At the DFT-HSE06 level, a Na interstitial in diamond cubic silicon (space group #227) (lowest-energy state along the hop path) (remark: the same calculation in r2SCAN missed its lab check) shows a principal value of the isotropic elastic dipole tensor, P, for q = +1 and EF = E_VBM (positive = expansive) of 8.9 eV.
At the DFT-r2SCAN level, Co on Si's site in fluorite-type CoSi2 (space group Fm-3m) (remark: not checked against measurements) shows a one third of the trace of the isotropic elastic dipole tensor, Tr(P)/3 (positive if the defect expands the lattice) of 0.4 eV.